Computed values

compound  system  method  remark  harmonic vibrational frequency of the band's lowest mode [cm^-1]  harmonic frequency ω of the band's highest-frequency mode [cm^-1]
Si(001)-2×1 with all other surface sites capped by H  band of the antisymmetric deformation of SiH3 bonded to Ge (4 modes per cell) at the reacting site after the step Si2H6(g) → SiH3* + SiH3* (at the two atoms of one dimer (bare Ge and bare Ge)), cell area 2.4 nm²  r²SCAN+rVV10  the product may have lower forms  936  942
amorphous SiO2 with 4.1 OH/nm²  band of the umbrella of CH3 bonded to C (mixed with the wag of CH2 bonded to C and N; 3 modes per cell) at the reacting site after the step O-H* + Hf(NEtMe)4 → O-Hf(NEtMe)3* + HNEtMe, cell area 1.5 nm²  r²SCAN+rVV10  such values missed their lab check in r2SCAN+rVV10; one small patch, and a learned potential made the glass; the product may have lower forms  1386  1402